Compound, Space group, Case, Method, Remark, Result
amorphous hydrogenated silicon carbonitride (a-SiCN:H) containing 39 at.% hydrogen (Si₃₆N₂₂C₂₈H₅₄ model), -, "reaction Si-N + H2O → Si-OH + H-N of one molecule with one Si-N bond, at one 1.79 Å bond picked for a low product, with the attacked Si bonded to 4 N, and the leaving N to 3 Si at angles of 112° and 127° to the bond", transition-state theory on r²SCAN+rVV10, not checked against measurements; the glass is a bond-switching model; no tunnelling or back reaction, "base-10 logarithm of the ZPE-inclusive rate prefactor in s⁻¹ at 25 °C 14.2; log10 of the rate constant in s⁻¹ from the pre-reaction complex at 400 °C 5.5; lg r at 400 °C (reaction frequency r per bond in s⁻¹, gas uptake equilibrated at 1 bar) -11.7; base-10 logarithm of the ZPE-inclusive rate prefactor in s⁻¹ at 400 °C 13.6; log10 of the rate constant in s⁻¹ from the pre-reaction complex at 900 °C 8.8; lg r at 900 °C (reaction frequency r per bond in s⁻¹, gas uptake equilibrated at 1 bar) -4.6"
"InGaZnO₄ (amorphous, quench rate = 3 K/ps)", -, "Ga atom (with a share of the trapped electrons; neighbours O at 1.83, 1.83 and 1.91 Å; nearest metal Zn at 2.57 Å; 1.46 Å from the defect) at an O vacancy (charge 0; the missing O was bonded to 2 In, 1 Ga and 1 Zn; nearest metals Ga at 1.5 Å, Zn at 1.8 Å, In at 2.0 Å, In at 2.5 Å and Zn at 3.3 Å)", LAK on r²SCAN geometries, "such values missed their lab check; a learned potential made the glass; the sign means little, as η is near 1", ⁷¹Ga quadrupole coupling C_Q (eQV_zz/h) 13.9 MHz; electric-field-gradient (EFG) asymmetry η 0.71
monoclinic HfO2, P21/c, "interstitial N next to interstitial N, charge +1, spin 1/2, about C1 symmetry, nucleus: Hf with 7 O at 2.05 to 2.36 Å and 1 N at 2.31 Å, 3.35 Å from the atom with the most spin", DD-PBE0 on HSE06 geometries, this charge is never the stable one; the isotropic part lacks core polarization, isotropic hyperfine coupling constant of ¹⁷⁷Hf 12.0 MHz; ¹⁷⁷Hf anisotropic hyperfine parameter b (A∥ = a + 2b) 1.23 MHz
bare Ru(0001), -, "reaction RuCpEt(CO)2 → C9H9O2Ru* + H* (by C-H scission; RuCpEt(CO)2 = dicarbonyl(cyclopentadienyl)(ethyl)ruthenium) at a full inhibitor layer of acetylacetone (enol) (bound by Hacac → C5H7O2* + ½ H2; 2.5 per nm²), 1.57 nm² cell", rev-vdW-DF2//r²SCAN+rVV10, "not checked against measurements; the inhibitors move aside, over an unknown barrier", "ETS − E(separated reactants) 0.66 eV; activation barrier relative to the adsorbed state 1.36 eV; transition-state destabilization by the inhibitor (positive if raised), inhibited minus uninhibited surface at their respective best sites 3.19 eV; reaction energy to the adsorbed products, relative to the separated reactants 0.12 eV"
wurtzite AlN with Sc on 16.7% of the cation sites, -, "(0001) film at +1% biaxial strain, one quasi-random Al40Sc8N48 cell, lowest unconstrained path found for polarization reversal in 48 formula units", r²SCAN+rVV10, not checked against measurements, polarization reversal barrier 73.7 meV per formula unit
reaction Si(CH3)(N(C(CH3)(NCH3))(CH3))* → Me-amd* + SiCH3* on Cu(111), -, "Me-amd: N,N'-dimethylacetamidinate", r²SCAN+rVV10//rev-vdW-DF2, not checked against measurements, "reaction energy relative to isolated adsorbed species, without coadsorbate interactions 0.17 eV"
defect-free O site near the all-amorphous interface of HfO₂ on InGaZn₄O₇, -, "0.8 Å into the amorphous HfO2 from interface 2, total charge +1, reaction: O-H → H on another O, sought towards the channel's middle", HSE06, one path at one site in one model; an end point may not be fully relaxed; may include a change elsewhere in the stack; not checked against measurements, "Ea (forward) 0.16 eV; Ea,rev 0.19 eV; reaction energy, ΔE -0.03 eV"
"Si0.5Ge0.5(100)-(2×1), with one H on each dimer atom", -, "Cl atom (in ClMoO2; bonded to Mo) of the adsorbed product of the step Si-H* + MoO2Cl2 → Si-MoO2Cl* + HCl, coverage 0.82 per nm²", HSE06 ΔSCF on r²SCAN+rVV10 geometries, "not checked against measurements; one random arrangement of the alloy; the product may have lower forms; less sure, as electrons probably drifted into a level that the hole pulls down", ΔBE(Cl 2p3/2) vs. Cl bonded to Mo in MoO₂Cl₂(g) -2.75 eV
α-cristobalite SiO2(101) with 4.9 Si-CH3 per nm², -, "F atom (bonded to Si of the surface) of reacted ClF3 (split into ClF (with no bond to the surface), CH3F (with CH3 from the slab, with no bond to the surface) and F (on Si)), coverage 0.61 per nm²", PBEsol ΔSCF on r²SCAN+rVV10 geometries, "its lab check passed, but had no case like this; other products may be lower", "F 1s BE (vs. E_vac of the adsorbate-free surface, one-point calibration to experiment) 691.74 eV"
initially clean (101̄0) facet of wurtzite-phase ZnO with HBr adsorbed to an areal density of 6.0 × 10¹⁴ cm⁻², -, 1.34 nm² cell, r²SCAN+rVV10, "a rebuilt layer, which a real surface needn't reach", E_VBM − E_vac for the upper half of the slab -7.19 eV; local LUMO energy in the slab's upper half (vacuum level as zero) -6.06 eV
clean 2×1 Si(001) with all top-layer sites occupied by arsenic, -, "reaction N (adatom) + As (top layer) → N (top layer) + As (adatom) (an adatom's exchange into the top layer), 2.36 nm² cell", transition-state theory on HSE06-D3(BJ)//r²SCAN+rVV10, not checked against measurements, "base-10 logarithm of the rate constant (s⁻¹) at 400 °C, with an intermediate as the initial state 7.5; base-10 logarithm of the rate constant (s⁻¹) at 600 °C, with an intermediate as the initial state 8.7; base-10 logarithm of the rate constant (s⁻¹) at 800 °C, with an intermediate as the initial state 9.4; base-10 logarithm of the rate constant (s⁻¹) at 1000 °C, with an intermediate as the initial state 9.9"
the reactant complex of the gas-phase ligand exchange Pt(MeCp)(CH3)3 + AlI3 → Pt(MeCp)(CH3)2I + Al(CH3)I2, -, singlet, ωB97X-D3(BJ), -, Pt-C internuclear distance for the bond broken in going from reactants to products 2.04 angstrom; Pt-C Mayer bond order (bond broken by the reaction) 1.01; Al-I internuclear distance for the bond broken in going from reactants to products 2.53 angstrom; Al-I Mayer bond order (bond broken by the reaction) 0.93; Pt–I distance (bond formed in the reaction) 2.77 angstrom; Mayer bond order of the Pt–I bond formed in the reaction 0.38